When Pd12Zr2GeSi3 (#174) is calculated with PBEsol (remark: doubtful: it includes the strain energy of another functional's geometry), the energy relative to the composition-weighted average of Pd4GeSi and Pd4ZrSi in their P-6 forms is -7.078 meV/atom.